First-principles data

| compound | space group | method | resistivity–mean free path product along the worst axis [×10⁻¹⁶ Ω m²] |
|---|---|---|---|
| MoPt3Si4 | Pnma | r²SCAN | 59.0 |
| mitrofanovite Pt3Te4 | R-3m | r²SCAN+rVV10 | 40.7 |
| Ca2Pt3Au4 | Fmmm | r²SCAN | 24.3 |
| Ti4Pt3Cu4 | Immm | r²SCAN | 161 |